1. cubic yttrium(III) oxide, carbon atom occupying an oxygen lattice site (CO), with the pure elements as reservoirs: r2SCAN with HSE06 band edges (remark: not checked against measurements) ΔHf (EF = E_VBM + Eg/2) 8.92 eV, most stable charge state with the Fermi level at midgap 2 e
2. B-tantalum(V) oxide (C2/c, #15), fluorine atom occupying an oxygen lattice site (FO), on the 8f site with 2 Ta neighbours at a mean 1.92 Å, with the pure elements as reservoirs: HSE06 (remark: not checked against measurements) ΔHf (EF = E_VBM + Eg/2) -1.60 eV, most stable charge state with the Fermi level at midgap 1 e, defect formation energy ΔHD,q (q = +1, EF = EV) -3.98 eV, defect formation energy ΔHD,q (q = 0, EF = EV) 0.55 eV